Crystal  Symmetry  Functional  Closest Pd–As contact distance [Å]  Closest Pd–Si contact distance [Å]  Closest Sr–As contact distance [Å]
SrPd6SiAs3  P-6m2, no. 187  r2SCAN meta-GGA  2.51  2.53  3.11